{"compound": "thermal ALD of Mo on Mo(110) from Mo((CH3)3CN)2Cl2, then HI, then H2", "system": "doses: 10 Pa for 2 s then 100 Pa for 10 s then 100 Pa for 10 s, with 5 s purges", "method": "a mean-field microkinetic model on optB88-vdW//rev-vdW-DF2 (worse than guessing on published processes)", "remark": "this model missed its lab check; the model has no sink for the precursor's carbon, so any that stays limits growth; no growth of Mo, with solid C favoured; that may be false, as this functional puts deposition too far uphill", "net areal density of Mo atoms added per cycle at 100 °C [atoms/nm²]": 0.00, "net areal density of Mo atoms added per cycle at 400 °C [atoms/nm²]": 0.028}